First-principles data

Compound	Theory	Remark	Calculated electronic gap not counting tail states [eV]
a-Te-As-Ge (22 at.% As and 12 at.% Ge, balance Te)	hybrid DFT (HSE06)	a learned potential made the glass	1.32